Calculated properties

| Crystal | Symmetry | System | Theory | Mean separation of the defect's hydrogen atom from 2 neighbouring hafnium atoms [Å] | net integrated spin magnetization [Bohr magnetons] |
|---|---|---|---|---|---|
| polar orthorhombic HfO$_{2}$ | Pca2$_{1}$ | H in an interstitial position next to Sr on the Hf site, C1-symmetric defect with net charge -3 | r²SCAN | 2.021 | 0 |